Calculated properties

| Compound | Symmetry | Case | Theory | Result |
|---|---|---|---|---|
| CuPt-type In<sub>0.5</sub>Ga<sub>0.5</sub>P | - | -2.4% biaxial strain parallel to (10-10) | PET-OMat-S+D3(BJ) (machine-learned potential) | lowest zone-center optical phonon frequency (negative if imaginary) 43.67 cm-1 |
| trigonal MgGe<sub>2</sub>TiTe<sub>5</sub> | P3m1 | shear strain of +0.75% between the [1-100] and [0001] directions | LAK | net spin moment 0.03 μB/atom |